Simulation summary

NbCoGa2 in P4/mmm | PET-OMat-S (machine-learned potential) | ΔHf: -0.26 eV atom⁻¹
Cs2WO2S2 in C2/c, (001) biaxial strain, ε = -1.5% | HSE06 hybrid DFT | calculated Eg: 3.64 eV